Task: estimate the transition-state theory on rev-vdW-DF2//r²SCAN+rVV10 result for the reaction O-[C3H9Si]* + Ru(EtCp)2 → O-Ru(EtCp)* + [C3H9Si]EtCp (Ru(EtCp)2 = bis(ethylcyclopentadienyl)ruthenium) at a full inhibitor layer of (diethylamino)trimethylsilane (bound by SiMe3(NEt2) + H* → SiC3H9* + C4H11N; 0.7 per nm²) on methylated amorphous SiO2 with 2.8 Si-CH3/nm² and 1.4 OH/nm² (model of SiOCH) (10 Pa gas pressure, 1.45 nm² cell) (remark: not checked against measurements; from a constrained structure, not a true saddle; one patch of a glass that a learned potential made; the final products' energy is unknown; the slab may have a lower form; with estimated vibrations).
Answer: log10(r_net / s⁻¹) per site at 150 °C, competing reactions neglected -45.2, log10(r_net / s⁻¹) per site at 250 °C, competing reactions neglected -36.8 and log10(r_net / s⁻¹) per site at 350 °C, competing reactions neglected -31.1